First-principles data

PBEsol gives C11b AlCr2 (I4/mmm) (+1.6% equibiaxial strain in (110)) (remark: without LO-TO splitting) a highest zone-center phonon frequency of 390 cm-1.